Calculated properties

With r²SCAN, we obtain for La2Zn6In in P-3m1 an electronic DOS at the Fermi energy of 0.54 per eV per atom.